Simulation summary

[optB86b-vdW] PbIn₃ [Cmmm, no. 65], lattice fixed to that of In₃Ga: density of states within about 0.2 eV of the Fermi level = 0.438 states/eV per atom, mean Fermi velocity = 10.95 10⁵ m/s
[PBEsol] Zr₂Hf₃N₅ [Immm, no. 71]: density of states within about 0.2 eV of the Fermi level = 0.288 states/eV per atom
[PBEsol] Ti₄C₃N [R-3m, no. 166], -2.4% biaxial strain parallel to (0001): density of states within about 0.2 eV of the Fermi level = 0.229 states/eV per atom, energy relative to the unstrained cell = 22.63 meV/atom, mean in-plane stress, positive in tension = -15.83 GPa
[rev-vdW-DF2] TaWC2 [P4/mmm], +3.6% biaxial strain in the (100) plane: density of states within about 0.2 eV of the Fermi level = 0.454 states/eV per atom, mean Fermi velocity = 7.311 10⁵ m/s
[revTPSS] Zr₂ScC₃ [I4/mmm, no. 139]: density of states within about 0.2 eV of the Fermi level = 0.319 states/eV per atom
[PBE] Co₃RuGe₂Si₂ [Cm, no. 8], -3% equibiaxial strain in (001), other strain components zero: density of states within about 0.2 eV of the Fermi level = 0.561 states/eV per atom, energy relative to the unstrained cell = 30.57 meV/atom, mean in-plane stress, positive in tension = -13.54 GPa
[PBE] MoTiCN [P3m1, no. 156], lattice fixed to that of ZrMoCN: density of states within about 0.2 eV of the Fermi level = 0.566 states/eV per atom, mean Fermi velocity = 2.671 10⁵ m/s
[PBE] Nb₄TaN₅ [R-3m, no. 166] (remark: doubtful): density of states within about 0.2 eV of the Fermi level = 0.428 states/eV per atom
[LDA] Sn₄SiGe₅ [Imm2, no. 44], -1.5% biaxial strain parallel to (001): density of states within about 0.2 eV of the Fermi level = 0.055 states/eV per atom, energy relative to the unstrained cell = 3.996 meV/atom, mean in-plane stress, positive in tension = -1.677 GPa
[PBEsol] TiPbCSn [P3m1, no. 156]: density of states within about 0.2 eV of the Fermi level = 0.684 states/eV per atom, spin polarisation near the Fermi level = 5.37 %, largest spin moment on one atom = 1.264 μB
[LAK] Ga₃SbBi₂ [P3m1, no. 156] (remark: doubtful): density of states within about 0.2 eV of the Fermi level = 0.022 states/eV per atom
[LDA] tetragonal YC2 [I4/mmm]: density of states within about 0.2 eV of the Fermi level = 0.250 states/eV per atom, mean Fermi velocity = 9.496 10⁵ m/s
[r2SCAN] VHf [P-6m2, no. 187]: density of states within about 0.2 eV of the Fermi level = 1.174 states/eV per atom, mean Fermi velocity = 2.453 10⁵ m/s, spin polarisation near the Fermi level = 42.04 %, largest spin moment on one atom = 1.509 μB
[LAK] In₄NSb₃ [Amm2, no. 38]: density of states within about 0.2 eV of the Fermi level = 0.247 states/eV per atom
[PBEsol] ZnCu [Pm-3m, no. 221], lattice fixed to that of AuZn: density of states within about 0.2 eV of the Fermi level = 0.279 states/eV per atom, mean Fermi velocity = 13.14 10⁵ m/s, Drude plasma energy (mean over directions) = 9.080 eV, resistivity times mean free path, ρλ (mean over directions) = 7.899 10⁻¹⁶ Ω m²
[r2SCAN] TiHfSe₂Te₂, two-dimensional structure (remark: doubtful): density of states within about 0.2 eV of the Fermi level = 0.216 states/eV per atom
[LDA] Sn₄C₃Ge [P3m1, no. 156], +1.5% [0001] uniaxial strain, lateral dimensions fixed: density of states within about 0.2 eV of the Fermi level = 0.258 states/eV per atom
[LDA] TaZrCN [P4/mmm, no. 123], uniaxially strained by -0.8% along [001]: density of states within about 0.2 eV of the Fermi level = 0.327 states/eV per atom, mean Fermi velocity = 8.764 10⁵ m/s
[revPBE] WVC [Pmn2₁, no. 31], uniaxially strained by +0.8% along [100]: density of states within about 0.2 eV of the Fermi level = 0.534 states/eV per atom
[PBEsol] Sn₂Si₂CGe₃ [R3m, no. 160], -3% equibiaxial strain in (0001), other strain components zero: density of states within about 0.2 eV of the Fermi level = 0.130 states/eV per atom, energy relative to the unstrained cell = 23.93 meV/atom, mean in-plane stress, positive in tension = -6.187 GPa
[r2SCAN] Si₄GeSn₃ [P2, no. 3], -3% biaxial strain parallel to (001): density of states within about 0.2 eV of the Fermi level = 0.025 states/eV per atom, energy relative to the unstrained cell = 18.34 meV/atom, mean in-plane stress, positive in tension = -3.978 GPa
[PBE] GaBSb₂ [R3m, no. 160]: density of states within about 0.2 eV of the Fermi level = 0.051 states/eV per atom
[PBE] NiPtFe₆ [P4/mmm, no. 123]: density of states within about 0.2 eV of the Fermi level = 0.915 states/eV per atom, spin polarisation near the Fermi level = -63.87 %, largest spin moment on one atom = 2.790 μB
[WC] WC-type niobium mononitride, +1% [0001] uniaxial strain, lateral dimensions fixed: density of states within about 0.2 eV of the Fermi level = 0.113 states/eV per atom
[PBE] W₂VNb [P2/m, no. 10]: density of states within about 0.2 eV of the Fermi level = 0.810 states/eV per atom, mean Fermi velocity = 4.785 10⁵ m/s, shear modulus (Hill average) = 76.89 GPa, Young's modulus (Hill average) = 208.1 GPa, Poisson's ratio (Hill average) = 0.353, longitudinal speed of sound in a polycrystal = 5.041 km/s
[RPBE] NiPtS2 [P-3m1]: density of states within about 0.2 eV of the Fermi level = 0.612 states/eV per atom, mean Fermi velocity = 3.320 10⁵ m/s
[PBEsol] NiPtFe [P3m1, no. 156], -0.8% biaxial strain parallel to (11-20): density of states within about 0.2 eV of the Fermi level = 0.872 states/eV per atom, mean Fermi velocity = 3.971 10⁵ m/s, spin polarisation near the Fermi level = -57.45 %, largest spin moment on one atom = 2.754 μB
[PBE] PdNi3 [C2/m]: density of states within about 0.2 eV of the Fermi level = 1.665 states/eV per atom, spin polarisation near the Fermi level = -78.74 %, largest spin moment on one atom = 0.733 μB
[LAK] AgW [Cmmm, no. 65]: density of states within about 0.2 eV of the Fermi level = 0.637 states/eV per atom, mean Fermi velocity = 5.850 10⁵ m/s
[LDA] AuMgP [P-62m, no. 189]: density of states within about 0.2 eV of the Fermi level = 0.136 states/eV per atom, shear modulus (Hill average) = 14.63 GPa, Young's modulus (Hill average) = 42.01 GPa, elastic constant C11 = 152.6 GPa, elastic constant C12 = 119.3 GPa, elastic constant C13 = 78.50 GPa
[PBE+D3(BJ)] ZnCuAs [F-43m, no. 216]: density of states within about 0.2 eV of the Fermi level = 0.110 states/eV per atom
[PBE] Ni₂Si (dinickel silicide) [Fm-3m, no. 225] (remark: doubtful: the cell's symmetry or starting geometry may have kept it from a lower structure): density of states within about 0.2 eV of the Fermi level = 0.715 states/eV per atom, mean Fermi velocity = 4.393 10⁵ m/s